First-principles data

With rev-vdW-DF2, we obtain for the band of the bend of OH bonded to Si (the lower in wavenumber of 2 such; one mode per cell) at the reacting site after the step O-HfCl3* + H2O → O-HfCl2(OH)* + HCl (earlier: HfCl4 binds at O-H and loses Cl as HCl) on α-cristobalite SiO2(101) with 4.9 single silanols per nm² (1.6 nm² cell) (remark: such values missed their lab check in r2SCAN+rVV10; the product may have lower forms; less sure, as it couples to atoms that were held) a wave number (harmonic) of 874 cm⁻¹. Calculations on the C(Si)–Zn(Si) complex in silicon (Si) (charge -1, Cs but nearly C3v symmetry, local vibrational mode: the 2nd highest of 3) with RPBE at r2SCAN's lattice yield a vibrational wavenumber in the harmonic approximation using a cell with 64 sites and a single k point of 648 cm⁻¹. With PBEsol at r2SCAN's lattice, we obtain for the C(Si)–Hf(Si) complex in beta-silicon nitride (charge -2, C1 symmetry, local vibrational mode: the highest of 2, mainly a stretch of N-C) a wave number within the harmonic approximation of 1475 cm⁻¹. Calculations on Cu on Zn's site next to interstitial H in wurtzite ZnO in P63mc (charge 0, Cs symmetry, local vibrational mode: the 4th highest of 4, mostly of atoms other than the defect's H, in a phonon gap) with DFT-r2SCAN (remark: its lab check passed, but had no case like this) yield a wave number within the harmonic approximation of 333 cm⁻¹, a harmonic LVM frequency ω after D-for-H substitution at the defect of 322 cm⁻¹ and a harmonic wavenumber after ¹⁶O → ¹⁸O isotopic substitution of one oxygen atom 0.99 Å from the defect's hydrogen of 321 cm⁻¹. Calculations on the Ca(Hf)–Si(Hf) complex in baddeleyite-type hafnium oxide (charge -2, C1 symmetry, local vibrational mode: the highest of 2, mainly a stretch of O-Si) with PBEsol at r2SCAN's lattice (remark: its lab check passed, but had no case like this; the structure may be metastable in r2SCAN) yield a wave number within the harmonic approximation of 961 cm⁻¹. Calculations on the B(Si)–H(i) complex in sinoite (disilicon dinitride oxide) (charge 0, C1 symmetry, local vibrational mode: the 2nd highest of 2, in a phonon gap) with PBEsol at r2SCAN's lattice (remark: its lab check passed, but had no case like this) yield a wave number within the harmonic approximation of 828 cm⁻¹. With DFT-r2SCAN, we obtain for the Si(C)–O(i) complex in 4H-silicon carbide in P63mc (4H polytype, charge +2, C1 symmetry, local vibrational mode: the 3rd highest of 5, in a phonon gap) (remark: its lab check passed, but had no case like this) a wave number within the harmonic approximation of 704 cm⁻¹, a harmonic LVM frequency with the defect's ¹⁶O replaced by ¹⁸O of 703 cm⁻¹ and a harmonic vibrational frequency with silicon-30 substituted for the defect's silicon-28 atom of 700 cm⁻¹. With DFT-PBEsol, we obtain for the band of the scissor of SiH2 bonded to two Ge (2 modes per cell) at the reacting site before the step H* + H* → H2(g) (with both atoms from the first of two neighbouring top atoms that aren't dimerised (SiH-H and SiH-H); each site atom also has an outer H) on H-covered Ge(001)-2×1, with its top layer of Si (2.6 nm² cell) an intensity-weighted mean harmonic frequency of 854 cm⁻¹. With DFT-PBEsol, we obtain for the band of the torsion of OH2 bonded to Al (mixed with the Al-O stretch of OH bonded to Al; bend of OH bonded to Al; one mode per cell) on AlN(0001) with three OH and one H2O per four surface Al atoms (one adsorbate on each) (simulation cell of 1.0 nm²) (remark: the slab has an unscreened polarization field) a wave number (harmonic) of 799 cm⁻¹. Calculations on the band of the bend of OH bonded to Ga (the highest in wavenumber of 4 such; 2 modes per cell) on hydroxylated β-Ga2O3(010) (5.8 terminal OH/nm², 5.8 bridging OH/nm²) (simulation cell of 1.4 nm²) with rev-vdW-DF2 (remark: such values missed their lab check in r2SCAN+rVV10) yield an intensity-weighted mean harmonic frequency of 1026 cm⁻¹. With HSE06 at r2SCAN's lattice, we obtain for the H(i)–H(i) complex in monoclinic zirconia (charge 0, C1 symmetry, local vibrational mode: the 2nd highest of 4, a rattling of H2 mixed with its rotation, which is far from harmonic) a wave number within the harmonic approximation of 1237 cm⁻¹. Calculations on gaseous MoHF (name: fluorohydridomolybdenum) with ωB97X-D3(BJ) yield a vibrational wavenumber in the harmonic approximation (mode 1 out of 3, lowest first) of 478 cm⁻¹, a vibrational wavenumber in the harmonic approximation (mode 2 out of 3, lowest first) of 649 cm⁻¹ and a vibrational wavenumber in the harmonic approximation (mode 3 out of 3, lowest first) of 1856 cm⁻¹. Calculations on the C(O)–Ga(Al) complex in alpha-alumina in R-3c (charge -2, C1 symmetry, local vibrational mode: the 2nd highest of 2) with DFT-r2SCAN (remark: its lab check passed, but had no case like this; the structure may be metastable in r2SCAN; may lie within the host's longitudinal optical band) yield a wave number within the harmonic approximation of 912 cm⁻¹ and an ω_harm (¹²C → ¹³C at the defect's C) of 888 cm⁻¹. With rev-vdW-DF2, we obtain for the band of the bend of NH bonded to three Ga (the higher in wavenumber of 2 such; 10 modes per cell) on GaN(10-10) slab with a single H adsorbed on every top-layer N and a single OH on every top-layer Ga (simulation cell of 1.0 nm²) an intensity-weighted mean harmonic frequency of 966 cm⁻¹.